Computed values

Q: What does ωB97X-D3(BJ) give for gaseous Sn(nBu)Cl3 (name: butyltrichlorotin)?
A: The Hirshfeld charge q(Sn) is 0.54 e, the Hirshfeld charge on the butyl ligand is 0.03 e and the per-atom Cl Hirshfeld charge is -0.19 e.

Q: What does ωB97X-D3(BJ) give for gaseous SnMe2(NMe2)⁻ (singlet, anion of: (dimethylamido)dimethyltin)?
A: The Hirshfeld charge q(Sn) is 0.03 e, the least positive Hirshfeld (stockholder) charge on one coordinated methyl group is -0.31 e, the Hirshfeld charge per methyl ligand (most positive value) is -0.30 e and the Hirshfeld group charge q(NMe₂) is -0.43 e.

Q: What does ωB97X-D3(BJ) give for gaseous Sn(NHMe)4⁻ (doublet, anion of: tetrakis(methylamido)tin)?
A: The Hirshfeld charge q(Sn) is 0.37 e, the least positive Hirshfeld charge on one methylamido ligand is -0.35 e, the most positive Hirshfeld charge on one methylamido ligand is -0.34 e, the Hirshfeld spin population ρ_spin(Sn) is 0.47, the lowest Hirshfeld spin population on one methylamido ligand is 0.02 and the highest Hirshfeld spin population on one methylamido ligand is 0.24.

Q: What does ωB97X-D3(BJ) give for gaseous SnMe(NH2)⁻ (doublet, anion of: amido(methyl)tin)?
A: The Hirshfeld charge q(Sn) is -0.32 e, the Hirshfeld charge on the CH₃ ligand is -0.33 e, the q_Hirshfeld(NH2 ligand) is -0.35 e, the Hirshfeld spin population ρ_spin(Sn) is 0.86, the Hirshfeld spin population on CH₃ is 0.07 and the Hirshfeld spin population ρ_s(amido) is 0.07.

Q: What does ωB97X-D3(BJ) give for gaseous SnMe⁺ (singlet, cation of: methyltin)?
A: The Hirshfeld charge q(Sn) is 0.99 e and the Hirshfeld charge on the CH₃ ligand is 0.01 e.

Task: estimate the ωB97X-D3(BJ) result for gaseous Sn(NH2)4⁻ (doublet, anion of: tetraamidotin).
Answer: Hirshfeld charge q(Sn) 0.28 e, least positive Hirshfeld partial charge on an amido (NH2) ligand -0.33 e, most positive Hirshfeld partial charge on a single amido (NH₂) ligand -0.31 e, Hirshfeld spin population ρ_spin(Sn) 0.50, lowest integrated Hirshfeld spin density on an amido (NH2) ligand 0.02 and highest amido-group spin population (Hirshfeld) 0.23

Q: What does ωB97X-D3(BJ) give for gaseous SnCl2I2 (name: dichlorodiiodotin)?
A: The Hirshfeld charge q(Sn) is 0.42 e, the per-atom Cl Hirshfeld charge is -0.17 e and the per-atom I Hirshfeld charge is -0.04 e.

Task: estimate the ωB97X-D3(BJ) result for gaseous SnMe3Cl⁺ (doublet, cation of: chlorotrimethyltin).
Answer: Hirshfeld charge q(Sn) 0.69 e, least positive Hirshfeld (stockholder) charge on one coordinated methyl group 0.07 e, Hirshfeld charge per methyl ligand (most positive value) 0.29 e, Hirshfeld charge q(Cl) -0.11 e, Hirshfeld spin population ρ_spin(Sn) 0.15 and lowest net spin N_α − N_β on one Me ligand (Hirshfeld partitioning) 0.04

Task: estimate the ωB97X-D3(BJ) result for gaseous SnMeI3⁺ (doublet, cation of: triiodo(methyl)tin).
Answer: Hirshfeld charge q(Sn) 0.47 e, Hirshfeld charge on the CH₃ ligand 0.07 e, least positive Hirshfeld charge at a single I center 0.07 e, highest net charge on an individual iodine atom from Hirshfeld population analysis 0.19 e, Hirshfeld spin population ρ_spin(Sn) 0.01 and Hirshfeld spin population on CH₃ 0.00

Q: What does ωB97X-D3(BJ) give for gaseous SnHEt3⁻ (doublet, anion of: triethylhydridotin) (remark: the ion is at best metastable)?
A: The Hirshfeld charge q(Sn) is 0.12 e, the net Hirshfeld charge on the single-atom hydrogen ligand of the central tin is -0.18 e, the least positive Hirshfeld charge on one ethyl ligand is -0.34 e, the most positive Hirshfeld charge on one ethyl ligand is -0.30 e, the Hirshfeld spin population ρ_spin(Sn) is 0.50 and the Hirshfeld spin population of the monatomic H ligand on the central Sn is 0.19.

Task: estimate the ωB97X-D3(BJ) result for gaseous SnBr3I (name: tribromoiodotin).
Answer: Hirshfeld charge q(Sn) 0.40 e, per-atom Br Hirshfeld charge -0.12 e and Hirshfeld charge q(I) -0.04 e

Q: What does ωB97X-D3(BJ) give for gaseous SnF2Br2⁻ (doublet, anion of: dibromodifluorotin)?
A: The Hirshfeld charge q(Sn) is 0.40 e, the per-atom F Hirshfeld charge is -0.35 e, the per-atom Br Hirshfeld charge is -0.35 e, the Hirshfeld spin population ρ_spin(Sn) is 0.41, the Hirshfeld spin on each F is 0.04 and the Hirshfeld spin on each Br is 0.26.

Q: What does ωB97X-D3(BJ) give for gaseous SnMe3Ph (name: trimethyl(phenyl)tin)?
A: The Hirshfeld charge q(Sn) is 0.51 e, the Hirshfeld charge on each CH3 ligand is -0.12 e and the Hirshfeld charge on the phenyl ligand is -0.14 e.

Q: What does ωB97X-D3(BJ) give for gaseous SnMe(CF3)⁻ (doublet, anion of: methyl(trifluoromethyl)tin)?
A: The Hirshfeld charge q(Sn) is -0.25 e, the Hirshfeld charge on the CH₃ ligand is -0.30 e, the Hirshfeld partial charge of the trifluoromethyl (CF₃) ligand is -0.45 e, the Hirshfeld spin population ρ_spin(Sn) is 0.87, the Hirshfeld spin population on CH₃ is 0.06 and the Hirshfeld spin population on the CF3 ligand is 0.07.

Task: estimate the ωB97X-D3(BJ) result for gaseous SnMe(OMe)⁺ (doublet, cation of: methoxo(methyl)tin).
Answer: Hirshfeld charge q(Sn) 0.88 e, Hirshfeld charge on the CH₃ ligand 0.17 e, Hirshfeld charge of the OMe group -0.05 e, Hirshfeld spin population ρ_spin(Sn) 0.48, Hirshfeld spin population on CH₃ 0.37 and Hirshfeld ρ_spin(OCH₃) 0.15

Task: estimate the ωB97X-D3(BJ) result for gaseous SnH2F⁻ (singlet, anion of: fluorodihydridotin).
Answer: Hirshfeld charge q(Sn) -0.17 e, per-atom H Hirshfeld charge -0.20 e and Hirshfeld charge q(F) -0.43 e

Task: estimate the ωB97X-D3(BJ) result for gaseous Sn(SiCl3)Cl3⁺ (doublet, cation of: trichloro(trichlorosilyl)tin).
Answer: Hirshfeld charge q(Sn) 0.55 e, Hirshfeld charge on the trichlorosilyl ligand 0.56 e, Hirshfeld charge per terminal Cl on the central Sn atom -0.04 e, Hirshfeld spin population ρ_spin(Sn) 0.23, Hirshfeld spin population on the trichlorosilyl ligand 0.50 and Hirshfeld spin population per terminal Cl on the central Sn 0.09

Q: What does ωB97X-D3(BJ) give for gaseous SnF(NH2)2⁻ (singlet, anion of: diamidofluorotin)?
A: The Hirshfeld charge q(Sn) is 0.11 e, the Hirshfeld charge q(F) is -0.44 e and the Hirshfeld partial charge of each amido group is -0.34 e.

Q: What does ωB97X-D3(BJ) give for gaseous Sn(NH2) (name: amidotin)?
A: The Hirshfeld charge q(Sn) is 0.17 e, the q_Hirshfeld(NH2 ligand) is -0.17 e, the Hirshfeld spin population ρ_spin(Sn) is 0.95 and the Hirshfeld spin population ρ_s(amido) is 0.05.

Q: What does ωB97X-D3(BJ) give for gaseous SnMeBr2⁻ (singlet, anion of: dibromo(methyl)tin)?
A: The Hirshfeld charge q(Sn) is 0.08 e, the Hirshfeld charge on the CH₃ ligand is -0.28 e and the per-atom Br Hirshfeld charge is -0.40 e.

Q: What does ωB97X-D3(BJ) give for gaseous SnMe3(NEt2) (name: (diethylamido)trimethyltin)?
A: The Hirshfeld charge q(Sn) is 0.54 e, the Hirshfeld charge on each CH3 ligand is -0.12 e and the Hirshfeld charge on the NEt2 ligand is -0.17 e.

Q: What does ωB97X-D3(BJ) give for gaseous SnH(OH)2⁻ (singlet, anion of: hydridodihydroxotin)?
A: The Hirshfeld charge q(Sn) is 0.00 e, the net Hirshfeld charge on the single-atom hydrogen ligand of the central tin is -0.22 e and the q_Hirshfeld per OH ligand is -0.39 e.

Task: estimate the ωB97X-D3(BJ) result for gaseous SnCl3(OPh)⁻ (doublet, anion of: trichloro(phenoxo)tin).
Answer: Hirshfeld charge q(Sn) 0.43 e, least positive Hirshfeld charge at a single Cl center -0.35 e, highest net charge on an individual chlorine atom from Hirshfeld population analysis -0.30 e, Hirshfeld charge on the phenoxo ligand -0.45 e, Hirshfeld spin population ρ_spin(Sn) 0.44 and minimum Hirshfeld spin population on any Cl atom 0.09

Task: estimate the ωB97X-D3(BJ) result for gaseous SnMe3(acac)⁺ (doublet, cation of: (acetylacetonato)trimethyltin).
Answer: Hirshfeld charge q(Sn) 0.70 e, least positive Hirshfeld (stockholder) charge on one coordinated methyl group 0.02 e, Hirshfeld charge per methyl ligand (most positive value) 0.17 e, Hirshfeld fragment charge q(acac) 0.10 e, Hirshfeld spin population ρ_spin(Sn) 0.09 and lowest net spin N_α − N_β on one Me ligand (Hirshfeld partitioning) 0.04